Computed values

## α-Al₂O₃, interstitial H complexed with Ge incorporated on the Al sublattice, charge -1, C3 symmetry, atom: the defect's H, with 1 Ge and 1 Al as neighbours
DFT (r2SCAN) results
Ge–H–Al bond angle: 180 degrees